Simulation summary

NbC in contact with AlN(10-10) | DFT (r2SCAN) | areal energy density of the interface: 2.40 J m⁻²
4H-SiC with an amorphous Si0.5Ti0.5O1.71N0.19 overlayer | DFT (r2SCAN) (remark: a learned potential made the glass) | density ρ of the insulating film: 2.626 g/cm3 | relative permittivity of the insulating film at optical frequencies: 3.249
tetragonal Ba2PbO4(001)/anti-K2NiF4-type Ca4P2O(001) interface | r²SCAN+rVV10 | work of separation (WoS): 1.66 J m⁻² | shortest nearest-neighbour distance across the interface: 2.20 Å | interface dipole Δ: -1.32 eV
InAs with an amorphous SiO2 overlayer | r²SCAN with hybrid band edges (remark: a learned potential made the glass; this method failed its lab check) | conduction-band offset ΔEc (barrier for electrons): 5.046 eV | valence-band offset ΔEv (barrier for holes): 4.548 eV
orthorhombic Ni2Si(001)/chalcopyrite-type CuPN2(110) interface | r²SCAN+rVV10 (remark: this method failed a lab check: work of separation) | work of separation (WoS): 2.56 J m⁻²
β-AlGaO3/β-Ga2O3 heterojunction (substrate: β-AlGaO3(010)) | a dielectric-dependent hybrid + spin-orbit coupling (remark: this method failed a lab check: barrier for holes) | VBM of the first layer relative to the second layer: -0.018 eV
Pt(111) in contact with ZrSiO4(100) | r²SCAN+rVV10 | interfacial distance: 2.00 Å
largely disordered Zr3Rh on amorphous Al2O3 with 4.5 O/nm² between them | r²SCAN with HSE06 band edges (remark: a learned potential made the glass; doubtful) | EF − Ev at the interface: 5.214 eV
Zn0.75Mg0.25S0.8125Te0.1875/HgxMg1−xS (x = 0.0625) heterojunction (substrate: ZnSe(001)) | HSE06 + spin-orbit coupling | CBM of the second layer relative to the first layer: -0.094 eV | VBM of the first layer relative to the second layer: 1.264 eV | computed energy gap of the first layer: 2.638 eV | computed energy gap of the second layer: 3.808 eV
cubic SrF2(110)/monoclinic Ga2O3(100) interface | r²SCAN+rVV10 with HSE06 band edges | VBM of the film relative to the substrate: -2.08 eV | CBM of the film relative to the substrate: 2.82 eV
Zn(0001) in contact with corundum-structured Al2O3(01−12) | r²SCAN+rVV10 with HSE06 band edges | Ec − EF at the interface: 3.47 eV
Pd_Co at the B-type CoSi2(111)/Si(111) interface, 1.95×10¹⁴/cm² | DFT (r2SCAN) (remark: the contact is strongly strained; an idealized interface; this method failed its lab check) | impurity segregation energy (interface minus bulk CoSi2): 0.56 eV
Ta3Sn in contact with Si(111) | r²SCAN with HSE06 band edges (remark: this method failed its lab check) | Ec − EF at the interface: 0.37 eV | EF − Ev at the interface: 0.75 eV
Al(111) in contact with CaO(001) | r²SCAN+rVV10 | interfacial distance: 2.48 Å
GaN with an amorphous Y0.6P0.4O1.9 overlayer | dielectric-dependent PBE0 (remark: a learned potential made the glass) | computed band gap of the dielectric: 7.456 eV
hexagonal YSi2(11-20)/trigonal Nd2O2Se(0001) | r²SCAN+rVV10 with HSE06 band edges (remark: this method failed a lab check: a barrier's change between two metals on one substrate; 4f levels left out) | Ec − EF at the interface: 0.66 eV | EF − Ev at the interface: 2.32 eV
orthorhombic IrGe(101)/InSe(0001) [P-6m2] interface | r²SCAN+rVV10 (remark: this method failed a lab check: work of separation) | work of separation (WoS): 0.39 J m⁻²
Fm-3m TiN(100) on Pnnm FeAs2(101) | r²SCAN+rVV10 with HSE06 band edges (remark: this method failed a lab check: a barrier's change between two metals on one substrate) | Ec − EF at the interface: 0.47 eV | EF − Ev at the interface: 0.85 eV
largely disordered NiZr gate electrode on amorphous ZrO2 | DFT (r2SCAN) (remark: a learned potential made the glass) | Φm of the separated electrode: 3.449 eV | W_sep (unrelaxed): 3.840 J m⁻²
TiN(001) in contact with BaO(110) | r²SCAN+rVV10 | interfacial distance: 2.08 Å
Sn(100) in contact with graphite-structured C(0001) | r²SCAN+rVV10 (remark: this method failed its lab check) | interfacial cleavage energy: 0.41 J m⁻² | metal–substrate work of adhesion Wa (not exceeding 2σ_metal): 0.41 J m⁻² | angle of contact: 108 °; vs experiment: Sn on C (diamond): work of adhesion = 0.19 J/m² (1273 K, liquid metal, contact angle)
orthorhombic ZnGeN2(010)/cubic HfO2(110) interface | r²SCAN+rVV10 with HSE06 band edges | VBM of the film relative to the substrate: 1.63 eV | CBM of the film relative to the substrate: -0.54 eV
rhombohedral NaTlO2(10-14)/orthorhombic Ca2Si(100) interface | r²SCAN+rVV10 with HSE06 band edges | VBM of the film relative to the substrate: -2.26 eV | CBM of the film relative to the substrate: -1.11 eV
PtAl2 in contact with InGaP2(110) | DFT (r2SCAN) | areal energy density of the interface: 0.87 J m⁻²